With hybrid DFT (HSE06), we obtain for intermetallic Sr₆Ag₃Al₂Sn (C2) (remark: doubtful: it relaxed to a cell whose proportions differ from the given one's by over 8%) a polycrystalline shear wave velocity of 1.726 km/s and an elastic-constant Debye temperature T_D of 177.8 K.

Calculations on intermetallic KBaBi (F4̄3m) with r²SCAN+D4 yield a total (electronic + ionic) dielectric constant of 9.3.

Calculations on intermetallic Mg₂Y₃Sc (P4/mmm) with MACE-MPA-0 (machine-learned potential) yield a formation enthalpy of -0.05 eV per atom.

With DFT (PBEsol), we obtain for Ti3Al5 (P4/mmm) a bulk resistivity at room temperature of 36.1 μΩ-cm.